DFT results

TPSS gives the point defect Ga_Al (next to 1 As and 3 Sb) in Al₃BiAsSb (P3m1, no. 156) (1-in-12 replacement) (remark: doubtful: it includes the strain energy of another functional's geometry) a ΔE_sub of 0.09 eV.

PET-MAD-S 1.6 (machine-learned potential) gives the point defect Zn_Al in Heusler TiRu₂Al (1-in-8 replacement) a ΔE_sub of 1.79 eV.

r2SCAN gives the point defect Si_As in Ga₂AlP₂As (P3m1, no. 156) (1-in-4 replacement) a ΔE_sub of 1.83 eV.

PBEsol gives the point defect Al_Mg in Mg₄TeO₇ (F4̄3m, no. 216) (1-in-8 replacement) (remark: doubtful) a ΔE_sub of -1.60 eV.

PET-OMAD-S (machine-learned potential) predicts that the point defect Mo_Ru in RuCuGa₄ (Pmmm, no. 47) (1-in-4 replacement) has a ΔE_sub of 1.34 eV.

r2SCAN gives Nb substituting for Ta in a sheet of TaSe2 (1 in 12) a ΔE_sub of -0.38 eV.

r2SCAN predicts that the point defect Cd_Al in B1 AlAs (1-in-16 replacement) has a ΔE_sub of 0.69 eV.

PBEsol predicts that Ga substituting for Cd in wurtzite CdS (P63mc) (1 in 18) has a ΔE_sub of 0.67 eV.

PET-MAD-S 1.6 (machine-learned potential) gives the point defect Ga_Si in GeSiO₄ (Cmmm, no. 65) (1-in-8 replacement) a ΔE_sub of 3.99 eV.

r2SCAN gives the point defect S_As in Rb₃As (P6₃/mmc, no. 194) (1-in-6 replacement) a ΔE_sub of -1.31 eV.

MACE-MPA-0+D3(BJ) (machine-learned potential) gives Se substituting for Cl in β-MgCl2 (P-3m1) (under +1% of biaxial strain in the (0001) plane, 1 in 36) a ΔE_sub of 2.85 eV.

MACE-MPA-0 (machine-learned potential) gives the point defect S_Te (next to 6 In) in In₂GaTe₃ (P3̄m1, no. 164) (1-in-12 replacement) a ΔE_sub of 0.02 eV.

PET-MAD-S 1.6 (machine-learned potential) gives the point defect Zn_Al (next to 8 Al and 4 Mg) in MgAl₃ (Cmmm, no. 65) (1-in-24 replacement) a ΔE_sub of 0.03 eV.

LDA gives Hf substituting for Ti in Ti2PbC (P63/mmc) (1 in 16) (remark: doubtful: it includes the strain energy of another functional's geometry) a ΔE_sub of 0.05 eV.

PBEsol gives the point defect O_C in Hf₂CSn MAX phase (1-in-8 replacement) (remark: doubtful) a ΔE_sub of -2.43 eV.

PBE predicts that the point defect Ge_Al (site 2 of 4) in Nb₃Al₈ (C2/m, no. 12) (1-in-24 replacement) has a ΔE_sub of 0.17 eV.